Simulation summary

Q: What does harmonic transition-state theory on rev-vdW-DF2 give for the transfer of one hydrogen atom from H₂O* to the surface, leaving OH*, on Ru(0001) initially covered with 1.9 EtCp groups/nm² (1.59 nm² cell) (remark: this method missed its lab check on clean surfaces' barriers; any barrier to entering the layer is left out)?
A: The log10(s_r) at 300 °C, with s_r the reactive sticking coefficient without blocking by the layer is -2.7.

Q: What does harmonic transition-state theory on RPBE//rev-vdW-DF2 give for the dissociation of adsorbed MoOCl₄ into adsorbed MoCl₄ and O on B-precovered Mo(110) (23.2 B atoms per nm²) (1.12 nm² cell) (remark: an earlier saddle may be higher; may be too fast, as any rise to the separated fragments isn't counted)?
A: The log10 of the reactive uptake coefficient per gas-surface collision at T = 300 °C is -4.3.

Q: What does harmonic transition-state theory on rev-vdW-DF2 give for the reaction Rh(cod)(Cp)* → Rh(cyclo[CCHCHCHCH])(cod)* + H* on Rh(111) precovered with 3.8 NH per nm² (1.57 nm² cell, cod: 1,5-cyclooctadiene) (remark: this method missed its lab check on clean surfaces' barriers; any barrier to entering the layer is left out; may be too fast, as any rise to the separated fragments isn't counted)?
A: The log10(s_r) at 300 °C, with s_r the reactive sticking coefficient without blocking by the layer is 0.0.